Computed values

## ZnTe (zinc telluride) (space group F-43m, cubic), Zn-site Sb (SbZn), net spin 1 μB at charge 0 and 0 μB at charge -1
HISS results
remark: one vibration describes it poorly; other motions may carry the capture; such barriers missed their lab check, and real ones can be far lower
activation barrier for capture of an electron at charge 0, Marcus model: 0.01 eV
Marcus hole-capture barrier, q = -1: 0.54 eV

## addition MoOCl₃(g) + SiH₂Cl₂(g) → Mo(SiH₂ClO)Cl₄(g)
ωB97X-D3(BJ) results
separation in the product of the silicon and chlorine atoms whose bond was cleaved: 4.90 Å
Mayer bond order of the broken Si-Cl bond in the product: 0.00
d(Mo–Cl) of the new bond in the product: 2.24 Å
Mayer bond order of the new Mo-Cl bond in the product: 1.13
d(Si–O) of the new bond in the product: 1.68 Å
Mayer bond order of the new Si-O bond in the product: 0.93

## grain boundary diffusion of Ru along the Σ7 (321)[-111] symmetric tilt boundary in fcc Rh
r²SCAN results
remark: this method missed its lab check; not relaxed in its magnetic state
ΔE_seg (reference: most stable solute site in bulk Rh, negative = segregation favored): -0.05 eV

## reduced-density amorphous InGaZnO₄ (ρ = 5.24 g cm⁻³), O atom (neighbours Zn at 1.87 Å (which has 4 O), In at 2.00 Å (4 O), In at 2.16 Å (6 O)), defect-free, quenched sample 7, 1 eV broadening, energy scale calibrated to ZnO's measured peak
r²SCAN with half a core hole results
remark: not checked against measurements; a learned potential made the glass
absolute height of the 1st of 4 peaks in the oxygen K-edge absorption spectrum: 0.52 Mb
X-ray absorption cross-section σ at the 2nd of 4 O K-edge peaks: 0.86 Mb
O K-edge XANES peak cross-section (peak 3 of 4): 0.96 Mb
cross section at the 4th of 4 maxima in the O K-edge XANES: 0.47 Mb

## wurtzite-type Al₀.₇₅Sc₀.₂₅N containing Hf at 6.25% of cation sites and charge-balancing cation vacancies at 2.08% of cation sites, (0001) film at 0% biaxial strain, one quasi-random Al32Sc12Hf3N48 cell, uniform polarization reversal through the layered hexagonal structure
HSE06 on r²SCAN+rVV10 geometries results
theoretical band-gap energy (at the transition state): 2.74 eV

## interstitial B near the interface of Si4O5N2 on Si(001), 0.5 Å into the amorphous Si4O5N2 from interface 2, bonded to 1 O + 2 Si at charge +1, bonded to 1 N + 1 O + 1 Si at charge -1
r²SCAN results
remark: one site in one model; includes a wider rearrangement of the stack; its depth differs with its charge; the same calculation in HSE06 missed its lab check
effective correlation energy U for defect charge q = 0: -0.27 eV

## a Si vacancy near the interface of pseudomorphic Ge on Si(001), 4.8 Å into the Si from interface 1, at a site bonded to 4 Si
HSE results
remark: one site in one model; this method missed its lab check
effective correlation energy U for defect charge q = -1: 0.10 eV

## amorphous In-Ga oxide (In:Ga = 3:1), O atom (bonded to 1 In and 2 Ga; 3.72 Å from the defect) at an O vacancy holding one H (charge +1; as H on metal; the missing O was bonded to 4 In; nearest metals In at 2.0 Å, In at 2.2 Å, In at 2.4 Å, In at 2.6 Å and In at 3.3 Å)
r²SCAN results
remark: such values missed their lab check; a learned potential made the glass
¹⁷O quadrupole coupling constant (C_Q): 2.59 MHz
asymmetry parameter of the nuclear quadrupole interaction: 0.41

## the reaction C2H4* → 2 CH2* on Hf/N-terminated HfN(100)
RPBE//rev-vdW-DF2 results
remark: not checked against measurements
reaction energy with each species adsorbed separately: 0.85 eV

## amorphous In-Zn-O with In:Zn = 2:1, Zn atom (bonded to 4 O; 3.92 Å from the defect) at an O vacancy holding one H (charge -1; as H on metal; the missing O was bonded to 2 In and 1 Zn; nearest metals In at 1.4 Å, In at 2.0 Å, Zn at 3.1 Å, Zn at 3.2 Å and In at 3.7 Å)
HSE06 on r²SCAN geometries results
remark: such values missed their lab check; a learned potential made the glass; metals trap two of the electrons, and in HSE06 such forms are almost never as stable as charge +1; includes a lasting rearrangement of the glass
⁶⁷Zn quadrupole coupling C_Q (eQV_zz/h): -20.2 MHz

## the aqueous oxidation of the Si-Ge bond of Si(OH)2F-GeH3 (a cluster model of SiGe) by H2O2, 3 further explicit waters, etchant at 1 mol/L, multistep oxidation
LC-ωPBE-D3(BJ)/SMD//B3LYP-D4 results
remark: this method missed its lab check; the change with temperature is unreliable; ωB97M-V's barriers for Ge and SiGe are far above those from measured etch rates
log10 of the per-bond transition state theory rate in s⁻¹ at 80 °C in 1 M etchant: -4.4

## H-covered (0001) surface of GaN, reaction GeH4(g) + H* → GeH3* + H2(g) (exchange with a surface group; the molecule's H atom bonds to the surface group's H atom, and the rest of the molecule stays on the surface) at a surface Ga atom, H on three top atoms in four, 1.05 nm² cell
RPBE//r²SCAN+rVV10 results
remark: not checked against measurements
E_a from the adsorbed state: 1.08 eV
energy of the transition state above the separated reactants: 1.02 eV
reverse reaction barrier relative to the adsorbed product state: 0.80 eV